DFT results

| Crystal | Case | Theory | Remark | Desorption energy of the volatile etch product [eV] |
|---|---|---|---|---|
| fivefold site on the (01-12) surface of GaF3 | reaction Ga(SCH3)3* → Ga vacancy + Ga(SCH3)3(g) at a top Ga atom (originally bonded to 5 F), simulation cell with a 2.01 nm² cross-section parallel to the surface | rev-vdW-DF2//r2SCAN+rVV10 | not checked against measurements; a state may be metastable | 3.29 |
| HfF4(-111) | reaction Hf(CH3)2* + 2 F* → Hf vacancy + HfF2(CH3)2(g) at a top Hf atom (originally bonded to 6 F), 1.78 nm² cell | RPBE//r2SCAN+rVV10 | not checked against measurements | 0.84 |
| LaCl3(10-10) surface | reaction La(NH2)2* + Cl* → La vacancy + LaCl(NH2)2(g) at a top La atom (originally bonded to 8 Cl), simulation cell with a 1.96 nm² cross-section parallel to the surface | HSE06-D3(BJ)//r2SCAN+rVV10 | not checked against measurements | 5.36 |
| HfF4(-111) | reaction Hf(CH3)* + 3 F* → Hf vacancy + HfF3(CH3)(g) at a top Hf atom (originally bonded to 6 F), 1.78 nm² cell | ωB97M-V//r2SCAN+rVV10 | not checked against measurements | 2.83 |